Simulation summary

- Y₄SiSbSe₂ (space group P2/m, No. 10): r2SCAN+rVV10 bulk resistivity times mean free path along the axis where the product is largest 28.2 ×10⁻¹⁶ Ω m²
- Zr₂Rh₆C (space group Fm3̄m, No. 225): r2SCAN free-carrier plasma frequency 4.10 eV, rms Fermi velocity ⟨v_F²⟩^(1/2) 3.55 ×10⁵ m/s, ρ0 × λ 11.1 ×10⁻¹⁶ Ω m²
- Ba₃DyRhO₆ (space group R3̄c, No. 167): r2SCAN (remark: 4f levels left out) E_above_hull 0.0 meV atom⁻¹, calculated density 7.27 g/cm^3
- ZnSiF6 (space group P-31c): r2SCAN B0 51 GPa
- Ti2Rh2BiSb (space group Pm): r2SCAN electron effective mass at 2° from [101] 0.79 mₑ, electron effective mass perpendicular to that direction 0.88 mₑ
- Th(SO₄)₂·9H₂O (space group P2₁/m, No. 11): r2SCAN+rVV10 E_above_hull 0.0 meV atom⁻¹, cohesive energy (E_coh) 4.14 eV/atom, calculated density 2.85 g/cm^3, ΔHf (incl. SOC) -1.431 eV/atom [expt.: Th(SO4)2(H2O)9 (phase not stated): density 2.8 g/cm³ (monoclinic)]
- Cs₂AcU₃O₁₂ (space group R3̄m, No. 166): r2SCAN dNN(U–O) 1.93 Å, dNN(Ac–O) 2.58 Å, dNN(Cs–O) 3.12 Å
- Mn₅(HAsO₄)₂(AsO₄)₂·4H₂O (space group C2/c, No. 15): HSE06 computed energy band gap 3.74 eV